compound, symmetry, case, theory, remark, result
LaLiGe(20-21), P63mc, -, DFT-r2SCAN, perhaps lowered by a distortion, surface energy per unit area 0.97 J m-2
Bi3Pd3Y, Cmc21, -, r²SCAN+rVV10, -, average volume per atom 23.1 Å3/atom
Co9Ta2Ti, P63/mmc, spin-restricted, DFT-r2SCAN, -, average volume per atom 11.5 Å3/atom
Li3NaN, Fd-3m, -, DFT-r2SCAN, -, average volume per atom 15.8 Å3/atom
Y2Ca3Sb4, I4/mmm, -, DFT-r2SCAN, -, ρ_calc 4.24 g/cc; decomposition energy (negative if stable) 226 meV/atom; cohesive energy per atom 3.83 eV per atom; DOS(E_F) 0.34 per eV per atom
dimagnesium silicate (Mg2SiO4), I4/mmm, -, DFT-r2SCAN, -, total magnetic moment per atom 0.00 Bohr magnetons per atom
Li3YMn2Zr2N6, P3m1, -, DFT-HSE06, -, computed band gap E_g 1.22 eV
Bi4SnIn2Cd(110), I-42m, -, r²SCAN+rVV10, -, surface energy per unit area 0.44 J m-2